DFT results

formula; symmetry; system; functional; remark; result
Y₄InS₃; #139; -; PBEsol; -; "average DOS within approximately ±0.2 eV of the Fermi level 0.298 states/eV per atom; isotropic shear modulus μ (Hill approximation) 47.81 GPa; Young's modulus (Voigt–Reuss–Hill average) 120.2 GPa; elastic constant C11 198.0 GPa; elastic constant C12 25.45 GPa; elastic constant C13 20.88 GPa"
Hf₆CSb; #148; -; SCAN+rVV10; -; average DOS within approximately ±0.2 eV of the Fermi level 0.439 states/eV per atom
Ni₂CuAl₄; #12; -; r²SCAN; -; "average DOS within approximately ±0.2 eV of the Fermi level 0.329 states/eV per atom; isotropic shear modulus μ (Hill approximation) 54.02 GPa; Young's modulus (Voigt–Reuss–Hill average) 140.2 GPa; Poisson's ratio (Hill) 0.298; longitudinal wave speed cL in a polycrystal 6.074 km/s; transverse acoustic velocity vT in polycrystalline form 3.261 km/s"
TaPt₆Ni₂; #12; -; PBEsol; -; average DOS within approximately ±0.2 eV of the Fermi level 0.923 states/eV per atom
W₃SeS; #63; -; r2SCAN+D3(BJ); doubtful; average DOS within approximately ±0.2 eV of the Fermi level 0.665 states/eV per atom
AgMn₂GaTe₄; #121; -; r²SCAN; not the ground state; "average DOS within approximately ±0.2 eV of the Fermi level 0.028 states/eV per atom; spin polarisation in the vicinity of the Fermi level 18.62 %; maximum atom-resolved spin moment 4.264 μB"
Rh2CoAl4; P4/mmm; -; rev-vdW-DF2; -; average DOS within approximately ±0.2 eV of the Fermi level 0.490 states/eV per atom
TaTcIrGa; #131; -; PBEsol; -; average DOS within approximately ±0.2 eV of the Fermi level 0.141 states/eV per atom
RuBi2; C2/m; -; AM05; -; average DOS within approximately ±0.2 eV of the Fermi level 0.641 states/eV per atom
W; #66; -; LDA (VWN); -; average DOS within approximately ±0.2 eV of the Fermi level 0.995 states/eV per atom
WCo₃Ni₄; #139; -; PBEsol; -; "average DOS within approximately ±0.2 eV of the Fermi level 1.099 states/eV per atom; spin polarisation in the vicinity of the Fermi level -38.89 %; maximum atom-resolved spin moment 1.674 μB"
CrGa; I41/amd; -; TASK; not the ground state; "average DOS within approximately ±0.2 eV of the Fermi level 0.352 states/eV per atom; spin polarisation in the vicinity of the Fermi level -20.52 %; maximum atom-resolved spin moment 3.450 μB"
LaPd₄Al₃; #12; -; PBEsol; doubtful: it relaxed to a cell whose proportions differ from the given one's by over 8%; average DOS within approximately ±0.2 eV of the Fermi level 0.507 states/eV per atom
CuIrCoSn; #216; -; r²SCAN; -; "average DOS within approximately ±0.2 eV of the Fermi level 0.485 states/eV per atom; ⟨vF⟩ 4.523 10⁵ m/s"
V₆Zn₂N; #123; at the lattice parameters of Ni₆Zn₂N; LDA; -; average DOS within approximately ±0.2 eV of the Fermi level 0.765 states/eV per atom
La₃Cu₂Sn₄; #12; -; HSE06; -; average DOS within approximately ±0.2 eV of the Fermi level 0.314 states/eV per atom
MoRh₆Sn; #123; ε_biax = +2% in the (001) plane, all other strains zero; PBEsol; -; "average DOS within approximately ±0.2 eV of the Fermi level 0.688 states/eV per atom; strain energy per atom 19.82 meV/atom; half-trace of the in-plane stress tensor (compression negative) 10.53 GPa"
Pt5Au; Cmmm; -; r²SCAN; -; average DOS within approximately ±0.2 eV of the Fermi level 1.304 states/eV per atom
VRuCo₂; #123; -; HSEsol; -; "average DOS within approximately ±0.2 eV of the Fermi level 0.525 states/eV per atom; ⟨vF⟩ 5.395 10⁵ m/s"
ScAu6Zn; P4/mmm; -; HSE06; -; average DOS within approximately ±0.2 eV of the Fermi level 0.301 states/eV per atom
Ru₂RhNi₂Ga₅; #166; +1% uniaxial deformation along [0001]; PBEsol; -; "average DOS within approximately ±0.2 eV of the Fermi level 0.422 states/eV per atom; strain energy per atom 0.803 meV/atom; uniaxial stress (tension positive) 2.169 GPa"
CaPdPO6; P312; -3.6% biaxial strain in the (0001) plane; HISS; doubtful: the average over energy may be far from the value at the Fermi level itself, and can even change the other way; average DOS within approximately ±0.2 eV of the Fermi level 0.478 states/eV per atom
SnSiC₂; #25; -; r2SCAN+rVV10; -; "average DOS within approximately ±0.2 eV of the Fermi level 0.303 states/eV per atom; ⟨vF⟩ 6.537 10⁵ m/s"
PrCoSi; #129; -; HISS; doubtful: the cells may be in different spin or electronic states, so their differences needn't come from the stated change; "average DOS within approximately ±0.2 eV of the Fermi level 0.449 states/eV per atom; spin polarisation in the vicinity of the Fermi level 67.85 %"
Pd₃InSn₂; #187; under 2 GPa pressure; LAK; -; average DOS within approximately ±0.2 eV of the Fermi level 0.419 states/eV per atom
KAgCl₃; #167; ε_biax = +1.6% in the (0001) plane, all other strains zero; PBEsol; -; "average DOS within approximately ±0.2 eV of the Fermi level 0.262 states/eV per atom; strain energy per atom 2.945 meV/atom; half-trace of the in-plane stress tensor (compression negative) 1.275 GPa"
Au₂Cu₃; #166; at the lattice parameters of Au₂Ag₃; r²SCAN; -; average DOS within approximately ±0.2 eV of the Fermi level 0.311 states/eV per atom
DyLi₂Pb; #225; at the lattice parameters of DyPd₂Pb; HISS; -; "average DOS within approximately ±0.2 eV of the Fermi level 0.051 states/eV per atom; spin polarisation in the vicinity of the Fermi level 47.97 %; maximum atom-resolved spin moment 4.031 μB"
Lu₂FeO₄; #139; -; r²SCAN; -; "average DOS within approximately ±0.2 eV of the Fermi level 0.245 states/eV per atom; spin polarisation in the vicinity of the Fermi level -51.84 %; maximum atom-resolved spin moment 3.047 μB"
TiTa₆Nb₂; #164; -; WC; -; average DOS within approximately ±0.2 eV of the Fermi level 1.434 states/eV per atom
BaPtCdGa₂; #119; under uniaxial strain of -2.25% in the [110] direction, other dimensions fixed; r2SCAN-L; -; average DOS within approximately ±0.2 eV of the Fermi level 0.647 states/eV per atom
Fe₆CoPt₂Ni; #99; under 2.5 GPa pressure; PBEsol; -; "average DOS within approximately ±0.2 eV of the Fermi level 0.856 states/eV per atom; spin polarisation in the vicinity of the Fermi level -44.05 %; maximum atom-resolved spin moment 2.882 μB"